formula, case, functional, remark, result
"freestanding ZrO₂ membrane with (001) faces and 6 cation layers, derived from the centrosymmetric Pbcn polymorph", "Miller indices referred to a 5.0 × 5.6 × 5.2 Å cell, 2 H₂O adsorbed per 28 Å² surface cell on each side", PBEsol on r2SCAN+rVV10 geometries, not checked against measurements; the Pbcn crystal isn't quite a minimum; it may have no barrier to the lower form; only metastable, energy relative to the bulk monoclinic (P21/c) phase and free H2O at 0 K 70.3 meV per cation
"freestanding HfO₂ membrane with (001) faces and 6 cation layers, derived from the centrosymmetric Pbcn polymorph", "Miller indices referred to a 4.9 × 5.7 × 5.2 Å cell, 1 H₂O adsorbed per 28 Å² surface cell on each side", PBEsol on r2SCAN+rVV10 geometries, not checked against measurements, energy relative to the bulk monoclinic (P21/c) phase and free H2O at 0 K 326.3 meV per cation; energy of the crystal that it was cut from relative to the bulk monoclinic (P21/c) phase 133.1 meV per cation